Calculated properties

According to DFT-PBE, 3C-CSi(110) [F-43m] (6.2 Å layer with hydrogen surface passivation) (remark: doubtful: it includes the strain energy of another functional's geometry) has a γ (relative to bulk and molecular H2) of -0.074 J/m2. At the DFT-PBEsol level, the (001) surface of Ge [P43212] (5.4 Å film, hydrogen-capped) (remark: doubtful: it includes the strain energy of another functional's geometry) shows a γ (relative to bulk and molecular H2) of 0.460 J/m2. According to MACE-MPA-0 (machine-learned potential), trigonal ordered Sn0.25Si0.25Ge0.5(11-20) [P3m1] (8.2 Å layer with hydrogen surface passivation) has a γ (relative to bulk and molecular H2) of 0.257 J/m2. At the SevenNet-l3i5 (machine-learned potential) level, trigonal Ge2Si3Sn(11-20) [P3m1] (6.0 Å layer with hydrogen surface passivation) shows a γ (relative to bulk and molecular H2) of 0.329 J/m2. According to DFT-PBE, trigonal Ge3Si2Sn(11-20) [P3m1] (8.1 Å layer with hydrogen surface passivation) (remark: doubtful: it includes the strain energy of another functional's geometry) has a γ (relative to bulk and molecular H2) of 0.203 J/m2. According to MACE-MPA-0 (machine-learned potential), the (110) surface of alpha-Sn [Fd-3m] (4.7 Å film, hydrogen-capped) has a γ (relative to bulk and molecular H2) of 0.378 J/m2. At the DFT (r2SCAN) level, the (11-20) surface of Si2GeSn [P3m1] (4.1 Å film, hydrogen-capped) (remark: doubtful: it includes the strain energy of another functional's geometry) shows a γ (relative to bulk and molecular H2) of 0.206 J/m2. At the PET-MAD-S 1.6+D3(BJ) (machine-learned potential) level, bct C(101) [I4/mmm] (6.5 Å layer with hydrogen surface passivation) shows a γ (relative to bulk and molecular H2) of -0.396 J/m2. At the DFT (r2SCAN) level, rhombohedral ordered Sn0.5Ge0.5(0001) [R-3m] (14.4 Å layer with hydrogen surface passivation) (remark: doubtful: it includes the strain energy of another functional's geometry) shows a γ (relative to bulk and molecular H2) of 0.432 J/m2. According to PET-MAD-S 1.6 (machine-learned potential), wurtzite Si0.5Ge0.5(10-10) (10.1 Å layer with hydrogen surface passivation) has a γ (relative to bulk and molecular H2) of 0.280 J/m2. According to DFT (LDA), trigonal ordered Si0.5Sn0.5(11-20) [P3m1] (8.5 Å layer with hydrogen surface passivation) (remark: doubtful: it includes the strain energy of another functional's geometry) has a γ (relative to bulk and molecular H2) of -0.026 J/m2. At the DFT (LDA) level, trigonal GeSi3Sn2(11-20) [P3m1] (6.3 Å layer with hydrogen surface passivation) (remark: doubtful: it includes the strain energy of another functional's geometry) shows a γ (relative to bulk and molecular H2) of 0.038 J/m2. According to DFT-PBEsol, tetragonal CSi5(100) [I-4m2] (5.3 Å layer with hydrogen surface passivation) has a γ (relative to bulk and molecular H2) of -0.217 J/m2. According to DFT (LDA), orthorhombic GeSi5(010) [Imm2] (5.8 Å layer with hydrogen surface passivation) (remark: doubtful: it includes the strain energy of another functional's geometry) has a γ (relative to bulk and molecular H2) of 0.112 J/m2. At the PW91 level, rhombohedral ordered Ge0.25Si0.75(11-20) [R3m] (5.8 Å layer with hydrogen surface passivation) (remark: doubtful: it includes the strain energy of another functional's geometry) shows a γ (relative to bulk and molecular H2) of 0.159 J/m2. At the DFT-PBEsol level, hexagonal diamond Si(10-10) (6.6 Å layer with hydrogen surface passivation) shows a γ (relative to bulk and molecular H2) of 0.181 J/m2. At the DFT-PBE level, monoclinic GeSiSn(100) [C2/m] (12.4 Å layer with hydrogen surface passivation) shows a γ (relative to bulk and molecular H2) of 0.353 J/m2. According to DFT (LDA), orthorhombic Ge5Si(100) [Imm2] (8.0 Å layer with hydrogen surface passivation) has a γ (relative to bulk and molecular H2) of 0.144 J/m2. At the DFT (LDA) level, zincblende CSn(110) (9.0 Å layer with hydrogen surface passivation) (remark: doubtful: it includes the strain energy of another functional's geometry) shows a γ (relative to bulk and molecular H2) of -0.320 J/m2. According to DFT-PBEsol, the (11-20) surface of Sn2GeSi [P3m1] (6.4 Å film, hydrogen-capped) (remark: doubtful: it includes the strain energy of another functional's geometry) has a γ (relative to bulk and molecular H2) of 0.190 J/m2. According to DFT-PBE, monoclinic GeSi2(001) [C2/m] (10.1 Å layer with hydrogen surface passivation) has a γ (relative to bulk and molecular H2) of 0.343 J/m2. At the vdW-DF-C09 level, monoclinic ordered Sn0.4Ge0.6(100) [C2/m] (6.2 Å layer with hydrogen surface passivation) (remark: doubtful: it includes the strain energy of another functional's geometry) shows a γ (relative to bulk and molecular H2) of 0.424 J/m2. According to DFT-PBEsol, orthorhombic ordered Sn0.25Si0.75(010) [Fmm2] (19.3 Å layer with hydrogen surface passivation) (remark: doubtful: it includes the strain energy of another functional's geometry) has a γ (relative to bulk and molecular H2) of 0.312 J/m2. At the DFT (r2SCAN) level, orthorhombic GeSi4Sn(010) [Imm2] (18.0 Å layer with hydrogen surface passivation) shows a γ (relative to bulk and molecular H2) of 0.152 J/m2. At the DFT-PBEsol level, the (010) surface of SnSi5 [Imm2] (17.8 Å film, hydrogen-capped) shows a γ (relative to bulk and molecular H2) of 0.187 J/m2. At the DFT-PBE level, rhombohedral ordered Sn0.25Ge0.75(11-20) [R3m] (6.4 Å layer with hydrogen surface passivation) shows a γ (relative to bulk and molecular H2) of 0.328 J/m2. According to DFT (r2SCAN), tetragonal ordered Ge0.75Si0.25(100) [P-4m2] (13.9 Å layer with hydrogen surface passivation) (remark: doubtful: it includes the strain energy of another functional's geometry) has a γ (relative to bulk and molecular H2) of 0.308 J/m2.